{"compound": "rhombohedral intermetallic V6Mo", "space_group": "R-3, no. 148", "system": "(0001) plane strained biaxially by +3%, remaining dimensions unchanged", "method": "r2SCAN", "mean distance to the nearest neighbour [Å]": 2.613, "shortest distance from V to its first shell of neighbours [Å]": 2.610, "longest distance from V to its first shell of neighbours [Å]": 3.108}
{"compound": "L21 GaCo2Fe", "system": "uniaxially strained by +1.5% along [111], zero transverse strain", "method": "r2SCAN", "mean distance to the nearest neighbour [Å]": 2.460, "shortest distance from Fe to its first shell of neighbours [Å]": 2.459, "longest distance from Fe to its first shell of neighbours [Å]": 2.494}
{"compound": "B3N2As", "space_group": "I-4m2", "system": "+2.25% uniaxial strain along [110], other dimensions held", "method": "r2SCAN", "mean distance to the nearest neighbour [Å]": 1.720, "shortest distance from N to its first shell of neighbours [Å]": 1.670, "longest distance from N to its first shell of neighbours [Å]": 1.675}
{"compound": "LaPtZnAl2", "space_group": "I4mm", "system": "on the lattice of SrPtZnAl2", "method": "r2SCAN", "mean distance to the nearest neighbour [Å]": 2.683, "mean distance from the La site to its 16 nearest neighbours [Å]": 3.397}
{"compound": "rhombohedral MgZnO2 (magnesium zinc oxide)", "space_group": "R-3m, no. 166", "system": "shear strain of +1.8% between the [0001] and [11-20] directions", "method": "r2SCAN", "mean distance to the nearest neighbour [Å]": 2.096, "shortest distance from Zn to its first shell of neighbours [Å]": 2.118, "longest distance from Zn to its first shell of neighbours [Å]": 2.164}
{"compound": "1T-PtSe2", "system": "at the lattice parameters of CrSe2", "method": "r2SCAN+rVV10", "mean distance to the nearest neighbour [Å]": 2.474, "mean distance from the Pt site to its 6 nearest neighbours [Å]": 2.474}
{"compound": "monoclinic LuScAu2O6 (lutetium scandium gold oxide)", "space_group": "P2/m, no. 10", "system": "(100) plane strained biaxially by +4.5%, remaining dimensions unchanged", "method": "r2SCAN", "mean distance to the nearest neighbour [Å]": 2.075, "shortest distance from O to its first shell of neighbours [Å]": 1.997, "longest distance from O to its first shell of neighbours [Å]": 2.212}
{"compound": "Nb2Mo3N5", "space_group": "P-6m2", "system": "on the lattice of W2Mo3N5", "method": "PBEsol", "mean distance to the nearest neighbour [Å]": 2.165, "mean distance from the Nb site to its 6 nearest neighbours [Å]": 2.188}
{"compound": "orthorhombic HgSbS3", "space_group": "Cmc21, no. 36", "system": "at the lattice parameters of InSbS3", "method": "rVV10", "mean distance to the nearest neighbour [Å]": 2.531, "mean distance from the Hg site to its 5 nearest neighbours [Å]": 2.944}
{"compound": "trigonal ZnHgSSe", "space_group": "P3m1, no. 156", "system": "(0001) plane strained biaxially by +3%, remaining dimensions unchanged", "method": "r2SCAN", "mean distance to the nearest neighbour [Å]": 2.501, "shortest distance from Hg to its first shell of neighbours [Å]": 2.564, "longest distance from Hg to its first shell of neighbours [Å]": 2.661}
{"compound": "trigonal Cd2PbSrO2S2", "space_group": "P3m1, no. 156", "system": "at the lattice parameters of SrPbZn2O2S2", "method": "r2SCAN+rVV10", "mean distance to the nearest neighbour [Å]": 2.240, "mean distance from the Cd site to its first shell of neighbours [Å]": 2.073}
{"compound": "cubic intermetallic Co2CuAl", "space_group": "Fm-3m, no. 225", "system": "at the lattice parameters of Rh2CuAl", "method": "r2SCAN", "mean distance to the nearest neighbour [Å]": 2.563, "mean distance from the Co site to its 8 nearest neighbours [Å]": 2.563}
{"compound": "In3P2Sb", "space_group": "Imm2", "system": "on the lattice of In3P2As", "method": "r2SCAN", "mean distance to the nearest neighbour [Å]": 2.542, "mean distance from the Sb site to its 4 nearest neighbours [Å]": 2.740}
{"compound": "tetragonal intermetallic HfPd6Cd", "space_group": "P4/mmm, no. 123", "system": "at the lattice parameters of HfPd6In", "method": "r2SCAN", "mean distance to the nearest neighbour [Å]": 2.796, "mean distance from the Cd site to its 12 nearest neighbours [Å]": 2.846}
{"compound": "orthorhombic ZrSiC2", "space_group": "Pmn21, no. 31", "system": "at the lattice parameters of TiSiC2", "method": "r2SCAN", "mean distance to the nearest neighbour [Å]": 1.889, "mean distance from the Zr site to its 4 nearest neighbours [Å]": 2.123}
{"compound": "Cu2InScSe3S", "space_group": "P1", "system": "on the lattice of Cu2InAlSe3S", "method": "HSE06", "mean distance to the nearest neighbour [Å]": 2.362, "mean distance from the Sc site to its 4 nearest neighbours [Å]": 2.513}
{"compound": "Mg3Zn4S7", "space_group": "R3m", "system": "on the lattice of Mg3Zn4Se7", "method": "r2SCAN", "mean distance to the nearest neighbour [Å]": 2.474, "mean distance from the S site to its 4 nearest neighbours [Å]": 2.505}
{"compound": "monoclinic InP3Sb4", "space_group": "Cm, no. 8", "system": "at the lattice parameters of InB3Sb4", "method": "r2SCAN", "mean distance to the nearest neighbour [Å]": 2.545, "mean distance from the P site to its 4 nearest neighbours [Å]": 2.525}
{"compound": "tetragonal HfS (hafnium sulfide)", "space_group": "I41md, no. 109", "system": "at the lattice parameters of TiS", "method": "PBEsol", "mean distance to the nearest neighbour [Å]": 2.447, "mean distance from the Hf site to its 6 nearest neighbours [Å]": 2.448}
{"compound": "trigonal Ca3SSe2", "space_group": "P-3m1, no. 164", "system": "at the lattice parameters of Sr3SSe2", "method": "r2SCAN", "mean distance to the nearest neighbour [Å]": 3.090, "mean distance from the Ca site to its 6 nearest neighbours [Å]": 3.101}
{"compound": "Sr2ZnGa3Al4", "space_group": "P-4m2", "system": "on the lattice of La2ZnGa3Al4", "method": "r2SCAN", "mean distance to the nearest neighbour [Å]": 2.709, "mean distance from the Sr site to its 16 nearest neighbours [Å]": 3.388}
{"compound": "PbO", "space_group": "P63/mmc", "system": "on the lattice of BaO", "method": "r2SCAN", "mean distance to the nearest neighbour [Å]": 2.742, "mean distance from the Pb site to its 6 nearest neighbours [Å]": 2.742}
{"compound": "tetragonal LiAuCl2 (lithium gold chloride)", "space_group": "I-42d, no. 122", "system": "at the lattice parameters of LiAgCl2", "method": "r2SCAN", "mean distance to the nearest neighbour [Å]": 2.421, "mean distance from the Au site to its 4 nearest neighbours [Å]": 2.589}
{"compound": "rhombohedral PdCaSb2O6", "space_group": "R3, no. 146", "system": "at the lattice parameters of CaPdBi2O6", "method": "PBEsol", "mean distance to the nearest neighbour [Å]": 2.043, "mean distance from the Sb site to its 6 nearest neighbours [Å]": 2.365}